Q: What does RPBE//rev-vdW-DF2 give for an adlayer of atomic Zn on Mo(110) (1.12 nm² cell) (remark: not checked against measurements)?
A: The E_ads per adsorbate at 0.9 nm⁻² (average, negative = bound) is -1.11 eV, the E_ads per adsorbate at 14.3 nm⁻² (average, negative = bound) is -1.42 eV and the E_ads per adsorbate at 18.7 nm⁻² (average, negative = bound) is -1.14 eV.

Q: What does RPBE//rev-vdW-DF2 give for CoSi₂(110) slab with Co/Si termination and a NH₃ adsorbate layer (1.21 nm² cell) (remark: not checked against measurements)?
A: The E_ads per adsorbate at 0.8 nm⁻² (average, negative = bound) is -0.65 eV, the E_ads per adsorbate at 3.3 nm⁻² (average, negative = bound) is -0.43 eV and the E_ads per adsorbate at 4.9 nm⁻² (average, negative = bound) is -0.25 eV.